crystal & symmetry & case & theory & remark & result \\
\hline
one La interstitial in carbon-doped oxide (SiCOH) with one in four bridges being CH₂ & - & total charge +3, EF halfway between the band edges, sample mean over cells with the metal at each cell's lowest-energy site & r2SCAN+rVV10 on r2SCAN geometries & not checked against measurements; the glass is a bond-switching model & heat of solution relative to bulk La 1.65 eV; insertion energy relative to an isolated La atom -2.56 eV \\
a-Ga-Zn-O (cation ratio Ga:Zn = 5:1) & - & Ga atom (bonded to 5 O at 1.87 to 1.99 Å), non-defective cell, melt-quench realization 2 & DFT (r2SCAN) & such values missed their lab check; a learned potential made the glass & quadrupole interaction constant C_Q of the ⁷¹Ga nucleus -13.8 MHz; ηQ 0.73 \\
rupture of the silicon–silicon bond in a Si(OH)₃-SiH₃ cluster representing silicon by HF together with H₃O⁺ in aqueous medium & - & 3 additional explicit water molecules, 1 M preassociated etchant, associative pathway & DLPNO-CCSD(T)/CBS//B3LYP-D4 plus ωB97M-V/SMD solvation & this method missed its lab check & ΔG‡ at 25 °C (maximum rise in G from the reactants or any prior minimum) 103.2 kJ/mol; common logarithm of the transition-state theory (TST) rate per bond per second with 1 molar pre-associated etchant at 25 °C -5.3 \\
surface reaction Ti(CH₃CH(CH₃)O)(NH₂)(ads) → Ti(NH₂)(ads) + CH₃CH(CH₃)O(ads) on TiN(100) with mixed N/Ti termination & - & - & r2SCAN+rVV10//rev-vdW-DF2 & the same calculation in rev-vdW-DF2 missed its lab check; the saddle has no imaginary mode on a rigid slab & Ea from the adsorbed reactant 2.19 eV \\
HfF₄ (100) & - & reaction Hf(CO)* + 4 F* → Hf vacancy + HfF4(CO)(g) at a top Hf atom (originally bonded to 6 F), 1.52 nm² slab cell & RPBE//r2SCAN+rVV10 & not checked against measurements & energy required for desorption of the etch product 0.60 eV \\
β-Si3N4 & P63/m & vacancy of N next to interstitial H, charge -1, spin 1/2, on the N site with 3 Si at a mean 1.74 Å, about C1 symmetry, nucleus: N with 3 Si at 1.71 to 1.77 Å, 3.91 Å from the atom with the most spin & hybrid DFT (HSE06) & this charge is never the stable one & principal component of A(¹⁴N) with the smallest absolute value 22.5 MHz; intermediate-magnitude principal value of the ¹⁴N hyperfine tensor 22.7 MHz; A(¹⁴N) principal value (largest in magnitude) 28.3 MHz; core-polarization contribution to the ¹⁴N isotropic hyperfine coupling constant -1.33 MHz \\
substitutional F at the O site in a-InGaZnO with In:Ga:Zn = 5:1:3 & - & first coordination shell of the O site before defect formation: Ga 1.92 Å, Zn 2.14 Å, In 2.26 Å, In 2.28 Å & HISS & a learned potential made the glass; not checked against measurements; one site in one model & (+1/−1) CTL below the CBM -0.42 eV \\
amorphous In-Ga-Zn oxide (In:Ga:Zn = 2:1:1) & - & In atom (bonded to 5 O; 2.65 Å from the defect) at an O vacancy holding one H (charge +1; as H on metal; the missing O was bonded to 3 In and 1 Zn; nearest metals Zn at 1.9 Å, In at 2.1 Å, In at 2.5 Å, In at 2.6 Å and Zn at 3.5 Å) & HSE06 on r2SCAN geometries & such values missed their lab check, which had only other elements; a learned potential made the glass & indium-115 quadrupolar coupling C_Q 417 MHz \\
zeta-niobium pentoxide & - & Naᵢ defect & hybrid DFT (HSE06) & - & shortest Na–O bond length, q = +1 2.08 Å; shortest Na–O bond length, q = 0 2.08 Å \\
amorphous indium gallium zinc oxide with an atomic ratio of In:Ga:Zn = 2:2:1 & - & O atom (bonded to 2 In and 1 Ga at 1.81 to 2.14 Å), non-defective cell, melt-quench realization 8 & DFT (r2SCAN) & such values missed their lab check; a learned potential made the glass; the sign means little, as η is near 1 & ¹⁷O C_Q 4.22 MHz; ηQ 0.91 \\
amorphous InGaZnO₄ quenched at 3 K/ps & - & O atom (neighbours Ga at 1.85 Å (which has 3 O), Ga at 1.89 Å (5 O), Zn at 1.94 Å (5 O); 3.2 Å from the defect) at an O vacancy holding one H (charge 0; as H on metal; the missing O was bonded to 1 In, 1 Ga and 2 Zn; nearest metals Ga at 1.8 Å, Zn at 2.1 Å, In at 2.4 Å, Zn at 2.5 Å and Ga at 3.5 Å) & HSE06 on r2SCAN geometries & a learned potential made the glass; it may ionize in a larger cell; this form is never the stable one in HSE06 & s contribution to the local spin moment in the PAW sphere 0.006 electrons; p-projected spin density integrated over the atomic PAW sphere 0.056 electrons \\
clean (2 × 1) Si(001) surface & - & band of the antisymmetric Si-Cl stretch of Cl bonded to Si (one mode per cell) at the reacting site after the step SiH2Cl2(g) → SiHCl2* + H* (at the two atoms of one dimer (bare Si and bare C)), 2.4 nm² per periodic cell & DFT-PBEsol & not checked against measurements; the product may have lower forms; rough, from few k-points & IIR per cell (in-plane, x + y) 120 km/mol \\
Al-doped rutile TiO₂ with 2 Al replacing Ti and 1 O vacancy per 8 formula units & - & lowest arrangement found, (101) film strained 50% of the way to the lattice of RuO2, space group P1, the ideal rutile cell's axes, single domain at 0 K and fixed strain & r2SCAN+rVV10 with PBEsol's Born charges and ε∞ & this method missed its lab check; undoped rutile TiO2 comes out much too soft & lowest principal static dielectric constant 28.0; median eigenvalue of the static permittivity tensor εs 31.3; largest principal static dielectric constant 67.7 \\
rhombohedral barium titanate & - & Ga_Ba defect, each chemical potential set to the energy per atom of the pure element & rev-vdW-DF2 with HSE06 band edges & not checked against measurements & midgap formation energy 4.86 eV; thermodynamically stable charge state at EF = E_VBM + Eg/2 1 e \\
the gas-phase dissociative ionization e⁻ + EtCHO → C2H5⁺ + HCO + 2 e⁻ & - & parent molecule: propanal & r2SCAN-D4//ωB97X-D3(BJ) & - & reaction threshold energy from thermochemistry at 0 K 11.55 eV \\
Pb_W point defect in suspended monolayer 2H-WS₂ & - & - & r2SCAN+rVV10 & such values missed their lab check & (−1/−2) CTL above the VBM 1.99 eV; (−1/−2) CTL below the CBM -0.01 eV; (-1/-2) charge transition level relative to the vacuum level -3.96 eV \\
monoclinic zirconia & No. 14 & C_O defect, charge +2, spin 1, on the O site with 3 Zr at a mean 2.09 Å, about C1 symmetry, nucleus: C with 1 O at 1.32 Å and 3 Zr at 2.37 to 2.44 Å, part of the defect and with the most spin & r2SCAN on HSE06 geometries & this charge is never the stable one; the ground state is unsure; in a test radical the isotropic part was over 25% off the all-electron value & isotropic HFCC for ¹³C 116 MHz; dipolar ¹³C hyperfine coupling constant T (A∥ = a_iso + 2T) -32.2 MHz \\
BCl₃ on a (2×2)-O overlayer at hcp hollows on Ru(0001), θ_O = 1/4 ML & - & molecular adsorption, coverage 0.99 nm⁻² & r2SCAN+rVV10 & not checked against measurements; at best metastable, as a reacted form is lower in r2SCAN+rVV10 & Ead (negative values indicate attraction to the surface) -1.09 eV \\
single Al adatom at an Ge-substituted A-type step of Al(111), with every second edge atom replaced by Ge & - & - & r2SCAN+rVV10 & this method missed its lab check on metal adatoms; the added element's arrangement is assumed; one such structure, met by chance & adsorption energy vs. the gas-phase atom in the incorporated or restructured geometry -3.910 eV \\
reaction AlH(acac)* → Al(acac)* + H* on Mo(110) & - & acac: acetylacetonate & harmonic transition-state theory on optB88-vdW//rev-vdW-DF2 & the same calculation in rev-vdW-DF2 missed its lab check on barriers; no saddle, as the path falls straight to the products & lg(k_fwd/s⁻¹) at 200 °C 11.1; lg(k_fwd/s⁻¹) at 300 °C 11.4; lg(k_fwd/s⁻¹) at 400 °C 11.6; log10 of the site-normalized backward rate constant in s⁻¹ at unit coverages, 300 °C 9.4 \\
Si3N4 on the polar faces of GaN & - & Ga atom (bonded to 3 N at 1.98 to 2.01 Å and 1 Si at 2.52 Å; 0.0 Å from the defect's centre; 0.5 Å into the GaN from the interface at the Ga face (0001) of GaN) at a Ga dangling bond (backed by three N) (charge -1; 0.5 Å into the GaN from the interface at the Ga face (0001) of GaN) in a stack & r2SCAN ΔSCF on HSE06 geometries & atoms' shifts narrowly missed their lab check; one small model of the interface; the defect has rebonded away from its first site & Ga 2p binding energy shift referenced to the average in the interior of defect-free GaN -0.51 eV \\
amorphous TiO2 with 4.1 OH per nm² & - & H2 adsorbed on a full inhibitor layer of acetylacetone (enol) (bound by Hacac + OH* → C5H7O2* + H2O; 2.0 per nm²), 1.46 nm² cell & r2SCAN+rVV10 & this method missed its lab check on layers' densities and losses; one patch of a glass that a learned potential made & ΔE_ads for the molecularly adsorbed state (negative = stable) -0.13 eV \\
Pca2₁ Hf₀.₅Zr₀.₅O₂ with Al on 6.25% and Ta on 6.25% of the cation sites & - & fully relaxed, one Hf₁₄Zr₁₄Al₂Ta₂O₆₄ SQS, lowest unconstrained polarization switching pathway found for 32 f.u. & HSE06 on r2SCAN+rVV10 geometries & - & calculated bandgap (at the transition state) 5.5 eV \\
bare cubic TaN(100), distorted & - & etch step CCl4(g) → CCl3 (on 2 Ta) + Cl (on 1 Ta), where the CCl3 is held only through its Cl, with no bond from its C to the surface (CCl4 breaking its C-Cl bond), 1.54 nm² slab cell & RPBE//r2SCAN+rVV10 & not checked against measurements; a far lower form of the product probably exists; its electronic state is in doubt; the ideal slab's distortion is peculiar to this cell & ΔE_rxn (separated reactants → product) -1.88 eV \\